GGA-PBE predicts that ZnSnS₂ in P4mm, No. 99 (remark: doubtful: it includes the strain energy of another functional's geometry) has a ΔHf of -0.29 eV per atom. MACE-MPA-0 (machine-learned potential) predicts that Ga₂Si₂O₇ in C2/c, No. 15 has a bulk modulus K of 114 GPa. MACE-MPA-0 (machine-learned potential) predicts that Mg₂ZnO₃ in P3̄m1, No. 164 has a volume per atom of 9.8 Å^3/atom. GGA-PBE predicts that β-copper monochloride (ε = +1.6% along [11̄00], all other strain components zero) has a lowest ω_opt(Γ) (< 0 if imaginary) of 35.58 cm^-1. GGA-PBE predicts that In₂BAlN₄ in Cm, No. 8 has a directionally averaged hole effective mass (harmonic mean) of 1.238 mₑ. PBE+D3(BJ) gives MoCrS4 in P-6m2 (+2.4% biaxial strain in the (0001) plane) a lattice parameter along the a axis of 3.161 angstrom, a c-axis lattice parameter of 11.87 angstrom, a density ρ of 4.466 g/cm^3, an avg. NN distance rNN of 2.360 angstrom, a minimum first-shell coordination distance d_min of Mo of 2.402 angstrom and a distance from Mo to its farthest first-shell neighbor of 2.402 angstrom. GGA-PBEsol gives Ti₂ZrCN₂ in P3m1, No. 156 (ε = +2% along [11̄00], all other strain components zero) an electronic density of states near the Fermi level (within about 0.2 eV) of 0.378 states/eV per atom, a strain energy of 6.179 meV/atom and a tension-positive uniaxial stress of 9.491 GPa. WC gives WRu₂Co in P4/mmm, No. 123 (lattice parameters set to TaRu₂Co values) an electronic density of states near the Fermi level (within about 0.2 eV) of 0.848 states/eV per atom, an average Fermi velocity of 4.042 10⁵ m/s and a highest spin moment of any atom of 0.000 μ_B.